Computed values

Calculations on a (012)-oriented Y9Hf10N20 surface [P-1] with r²SCAN yield a surface energy of 1.33 J/m2.